We ran r2SCAN+rVV10 on ordered La₃AsTe₁.₅S₀.₅ [C2/m] and found that its imaginary part of the interband dielectric function at 0.5 eV is 37, its imaginary part of the interband dielectric function at 0.75 eV is 19, its imaginary part of the interband dielectric function at 1 eV is 12, its imaginary part of the interband dielectric function at 1.25 eV is 4.6, its imaginary part of the interband dielectric function at 1.5 eV is 2.4 and its imaginary part of the interband dielectric function at 2 eV is 2.0. We ran hybrid DFT (HSE06) on VWO₄ [I4₁md] and found that its theoretical direct band gap is 0.92 eV. When K₂PbZn₂Se₄ [C2/m] is calculated with r2SCAN+rVV10 shifted to the HSE06 gap, the long-wavelength limit of the optical refractive index n_∞ is 2.49, the high-frequency dielectric constant is 6.20, the refractive index at 589 nm is 2.70, the long-wavelength Δn is 0.073, the birefringence at 589 nm is 0.091 and the photon energy at which the direct absorption coefficient reaches 1 μm⁻¹ is 2.74 eV. We ran r2SCAN+rVV10 on Sc3In3HfSe8 [R-3m] and found that its shear modulus of elasticity is 27.4 GPa, its Young's modulus is 67.2 GPa, its Poisson ratio (ν) is 0.23, its crystal density is 5.46 g/cm3, its bulk modulus is 40.7 GPa and its universal anisotropy index (5G_V/G_R + K_V/K_R − 6) is 0.53. We ran r2SCAN+rVV10 on BaSc₂P₂ [P3̄m1] and found that its formation enthalpy is -1.29 eV/atom. We ran DFT (r2SCAN) on Ba₂ZnSn₃ [Fmmm] and found that its cell volume per atom is 33.6 Å3/atom. We ran DFT (r2SCAN) on Ti₄PdZn [P4/mmm] and found that its real relative permittivity (n² − k²) at 633 nm is -2.1 and its imaginary dielectric function ε_2(633 nm) is 26. When Mg₈Sn [I4/mmm] is calculated with DFT (r2SCAN), the imaginary part of the interband dielectric function at 3 eV is 4.4 and the imaginary part of the interband dielectric function at 5 eV is 0.93. When Nb₁₀Mo [C2/m] is calculated with DFT (r2SCAN), the reflectivity (450 nm) is 58 %, the reflectivity (550 nm) is 57 %, the reflectivity (633 nm) is 59 % and the reflectivity (650 nm) is 59 %. We ran DFT (r2SCAN) on TaVPt₆ [P4/mmm] and found that its orbital-resolved DOS at E_F for Ta 5d (eV⁻¹ per Ta atom) is 0.25, its orbital-resolved DOS at E_F for V 3d (eV⁻¹ per V atom) is 1.02 and its orbital-resolved DOS at E_F for Pt 5d (eV⁻¹ per Pt atom) is 0.18. When Zr₂TiZn₅ [I4/mmm] is calculated with DFT (r2SCAN), the cell volume per atom is 16.3 Å3/atom. When KYbO2 [P63/mmc] is calculated with DFT (r2SCAN), the electron DOS effective mass is 13 mₑ, the effective DOS N_c (T = 300 K) is 1.2e+21 cm^-3, the ΔE to next CB (same spin) is 0.00 eV, the energy separation to the opposite-spin conduction band minimum is 2.96 eV, the m_h* is 2.8 mₑ and the effective hole mass for density of states calculations is 4.8 mₑ. We ran r2SCAN+rVV10 on Na₂CeHfSe₄ [P2/m] and found that its d_NN(Hf–Se) is 2.72 Å, its d_NN(Na–Se) is 2.88 Å and its d_NN(Ce–Se) is 2.94 Å. When Ti₄NbNi₄P₄ [I4/m] is calculated with DFT (r2SCAN), the L* is 75, the CIELAB a* (+ red, − green) is 1, the colour coordinate b* is -1 and the chroma C* is 2. When Mg₁₃Al₁₆ [I4̄3m] is calculated with DFT (r2SCAN), the unscreened free-electron (Drude) plasma energy is 3.90 eV, the first (lowest) plasmon energy is 13.50 eV, the −ε_1/ε_2 at 633 nm is 1.5, the solar absorptance α_s (opaque) is 15 %, the daylight transmittance of a 10 nm film is 11 % and the absorptive part ε_2 of the interband dielectric function averaged from 800 to 2500 nm is 111. When K₄As₃ [Cmcm] is calculated with r2SCAN+rVV10, the electron DOS effective mass is 1.6 mₑ, the effective DOS N_c (T = 300 K) is 5.2e+19 cm^-3, the ΔE to next CB (same spin) is 0.00 eV, the m_h* is 1.6 mₑ, the effective hole mass for density of states calculations is 1.7 mₑ and the effective density of states in the valence band at 300 K is 5.4e+19 cm^-3. When Fr₂PdTe₂ [Immm] is calculated with r2SCAN+rVV10 shifted to the HSE06 gap, the theoretical E_onset − E_g is 0.81 eV, the photon energy at which the direct absorption coefficient reaches 10 μm⁻¹ is 2.18 eV, the absorption coefficient at 589 nm from direct transitions is 1.7 per μm and the ideal solar cell efficiency η (thickness L = 0.5 μm, direct absorption) is 11.5 %. When Ag₂CdGaF₈ [P2/m] is calculated with DFT (r2SCAN), the d_NN(Ga–F) is 1.90 Å, the d_NN(Cd–F) is 2.18 Å and the d_NN(Ag–F) is 2.21 Å. We ran r2SCAN+U+rVV10 shifted to the HSE06 gap on iron(III) oxyfluoride [Pmmn] and found that its photon energy at which the direct absorption coefficient reaches 1 μm⁻¹ is 3.69 eV, its theoretical E_onset − E_g is 0.24 eV, its photon energy at which the direct absorption coefficient reaches 10 μm⁻¹ is 3.89 eV, its absorption coefficient at 589 nm from direct transitions is 0.00 per μm and its ideal solar cell efficiency η (thickness L = 0.5 μm, direct absorption) is 0.7 %. We ran hybrid DFT (HSE06) on CsAgBaBr₄ [P2₁/m] and found that its theoretical energy band gap is 4.14 eV. When CuGa₂ [Fm3̄m] is calculated with DFT (r2SCAN), the unscreened free-electron (Drude) plasma energy is 9.13 eV, the first (lowest) plasmon energy is 14.49 eV, the −ε_1/ε_2 at 633 nm is 0.01, the solar absorptance α_s (opaque) is 21 %, the daylight transmittance of a 10 nm film is 12 % and the absorptive part ε_2 of the interband dielectric function averaged from 800 to 2500 nm is 23. When La6InSb2Te3 [C2/m] is calculated with r2SCAN+rVV10, the d_NN(La–In) is 3.21 Å, the d_NN(La–Sb) is 3.21 Å and the d_NN(La–Te) is 3.28 Å. When Ca₂AlTaO₆ [P4mm] is calculated with DFT (r2SCAN), the cohesive energy including spin-orbit coupling is 6.49 eV/atom. We ran DFT (r2SCAN) on CaNi5P3 [Cmcm] and found that its cell volume per atom is 13.0 Å3/atom.